Simulation summary

ωB97M-V/SMD//B3LYP-D4 run on oxidation of the Ge–Sn bond in the GeSn cluster model GeF3-SnH3 by HO2⁻ in water, stepwise oxidation mechanism, 3 additional explicit waters, etchant concentration 1 mol/L (remark: this method missed its lab check; the change with temperature is unreliable; another path, with a much lower barrier, may be taken instead; a lower path may exist; probably too high, as this functional overestimates saddles with a long O-O bond) finished: free energy of activation ΔG_act (80 °C, max. rise from reactants or any prior minimum, even off-path) = 82.2 kJ/mol, lg(k/s⁻¹) per bond from Eyring theory at 80 °C and c(etchant) = 1 mol/L = 0.7
PBEsol on HSE06 geometries run on Si(001)/SiO2/ZrO2 stack, interstitial H (charge 0; spin moment 1 μB; 1.3 Å into the amorphous SiO2 from the Si/SiO2 interface at the channel's upper face; nearest its centre are H at 0.0 Å, Si at 1.5 Å and O at 2.5 Å) in a stack (remark: atoms' shifts narrowly missed their lab check; one small model of the interface) finished: initial-state ΔBE(Si 2p) due to the defect (avg. of 2 atoms, 3.6 Å from defect center) = 0.04 eV
HSE06 on r2SCAN geometries run on nickel interstitial in amorphous Hf2Si2O5N2, +3 charge state, Fermi level at the middle of the gap, averaged over supercells using the most stable site in each (remark: not checked against measurements; a learned potential made the glass; charge or spin leaves the guest in some cells) finished: E_sol (ref. free Ni atom) = -0.83 eV
LAK on r2SCAN geometries run on amorphous In-Ga-Zn oxide (In:Ga:Zn = 5:1:3), Zn atom (bonded to 4 O; 2.16 Å from the defect) at an O vacancy (charge +2; the missing O was bonded to 1 In and 3 Zn; nearest metals Zn at 2.2 Å, In at 2.2 Å, Zn at 2.3 Å, Zn at 2.3 Å and In at 2.8 Å) (remark: such values missed their lab check; a learned potential made the glass) finished: ⁶⁷Zn quadrupole coupling constant (C_Q) = 38.8 MHz
r2SCAN ΔSCF on r2SCAN+rVV10 geometries run on bare Cu(111), Cl atom (bonded to 3 Cu of the surface) of the adsorbed product of the step WCl5 → WCl4* + Cl*, coverage 1.14 per nm² (remark: not checked against measurements; may be in another magnetic state; the product may have lower forms) finished: BE(Cl 2p3/2) + Φ(adsorbate-free surface) − BE(Cl 2p3/2, Cl bonded to H in HCl gas) = -4.60 eV, Cl 2p3/2 BE shift, initial-state part (adsorbate-free surface WF added, reference: Cl bonded to H in gas-phase HCl) = 0.12 eV, electronic relaxation part of the work-function-corrected chlorine 2p3/2 XPS shift vs. Cl attached to H in HCl vapour (Φ of the adsorbate-free surface added) = -4.72 eV
RPBE on r2SCAN+rVV10 geometries run on tetragonal KNbO3(001) thin film (space group P4mm) with iron (001) top and bottom electrodes shorted together, 17-cation-layer film, NbO2 termination, bcc-Fe strained to the film lattice, abrupt monodomain model (remark: not checked against measurements; sensitive to the k-mesh; carriers spilled into the film in r2SCAN+rVV10, so barriers and fields reflect a pinned band edge, not the interface) finished: Ez in the film (+z along the out-of-plane polarization) = -2.1 MV/cm
r2SCAN+rVV10 run on SiO2(101) (α-cristobalite, 4.9 single silanols/nm²), reaction Si-O-H* + GaMe3 → Si-O-GaMe2* + CH4 (next cycle's ligand exchange; following O-H* + SiCl4 → O-SiCl3* + HCl and then O-SiCl3* + H2O → O-SiCl2(OH)* + HCl and then O-SiCl2(OH)* + H2O → O-SiCl(OH)2* + HCl and then O-SiCl(OH)2* + H2O → O-Si(OH)3* + HCl; the grafted Si is bonded to one O of the surface), computational cell spanning 1.63 nm^2 finished: energy of the slab's highest occupied state with respect to vacuum prior to reaction = -7.95 eV, lowest unoccupied energy level of the starting slab with respect to vacuum = -1.39 eV, Δμz per cell at the TS relative to the surface before reaction (z along the outward normal) = 0.04 e Å
r2SCAN+rVV10 run on wurtzite AlN with Sr on 4.17% of the cation sites and Zr on 4.17% of the cation sites, stress-free, one quasi-random Al44Sr2Zr2N48 cell, uniform polarization reversal through the layered hexagonal structure (remark: this method missed its lab check; real films switch at far lower fields) finished: intrinsic coercive field from the maximum slope of the switching path, forward = 29.4 MV/cm, intrinsic coercive field for backward switching, from the steepest slope of the energy path = 29.1 MV/cm
r2SCAN ΔSCF on r2SCAN+rVV10 geometries run on bare Al(111), O atom (bonded to 3 Al of the surface) of the adsorbed product of the step OMe* → O* + CH3* (earlier: OMe is adsorbed alone), coverage 0.91 per nm² (remark: its lab check passed, but had no case like this; the product may have lower forms) finished: EB(O 1s) (EF = 0, calibrated to one experimental line) = 530.95 eV
HSE06 on r2SCAN geometries run on amorphous ternary oxide containing indium and gallium in a mole ratio of 1 to 1, Ga atom (bonded to 5 O at 1.82 to 2.17 Å), no defects, quench #5 (remark: such values missed their lab check; a learned potential made the glass) finished: ⁷¹Ga C_Q = -32.7 MHz
binary-encounter-Bethe (BEB) theory on G0W0 levels//ωB97X-D3(BJ) run on gaseous Hdmae, name: 2-dimethylaminoethanol (remark: not checked against measurements) finished: total ionisation cross section σ_ion for 10 eV electrons = 0.122 Å², total ionisation cross section σ_ion for 12 eV electrons = 0.519 Å², total ionisation cross section σ_ion for 15 eV electrons = 1.71 Å², total ionisation cross section σ_ion for 20 eV electrons = 4.97 Å², total ionisation cross section σ_ion for 30 eV electrons = 10.1 Å², total ionisation cross section σ_ion for 50 eV electrons = 14.7 Å²
r2SCAN meta-GGA run on tantalum heminitride (Ta2N) in P-31m, germanium-on-nitrogen substitution, most stable of the symmetry-inequivalent sites, chemical-potential limits from the pure elements or the onset of spontaneous vacancies, other compounds neglected (remark: not checked against measurements) finished: dissolution energy of Ge from bulk Ge (Ta-rich) = 3.05 eV, dissolution energy of Ge from bulk Ge (N-rich) = 6.13 eV